When Ba2Mg2AsPO (Cmcm) is calculated with rSCAN (remark: doubtful: it includes the strain energy of another functional's geometry), the ΔE$_{mix}$ vs. I4/mmm Ba$_2$Mg$_2$As$_2$O and I4/mmm Ba$_2$Mg$_2$P$_2$O is 3.265 meV per atom.

We ran GGA-PBEsol on Ba$_4$Mg$_4$AsP$_3$O$_2$ (Amm2) and found that its ΔE$_{mix}$ vs. I4/mmm Ba$_2$Mg$_2$As$_2$O and I4/mmm Ba$_2$Mg$_2$P$_2$O is 2.029 meV per atom.